First-principles data

| crystal | system | theory | remark | adsorption-induced change in the spin magnetic moment of the ferromagnetic slab [μB per molecule] |
|---|---|---|---|---|
| bare Ni(111) | ordered monolayer of the carboxylic acid C3H6O2 (R-COOH → RCOO* + ½ H2, R = ethyl), 3.85 molecules per nm², 1 per cell | optB88-vdW on rev-vdW-DF2 geometries | not checked against measurements; uncertain by about 0.2 μB | 0.1 |
| bare Co(0001) | ordered monolayer of the alkyne C8H6 (R-C≡CH → RCC* + ½ H2, R = phenyl), 3.81 molecules per nm², 2 per cell | optB88-vdW on rev-vdW-DF2 geometries | not checked against measurements; uncertain by about 0.2 μB | -1.6 |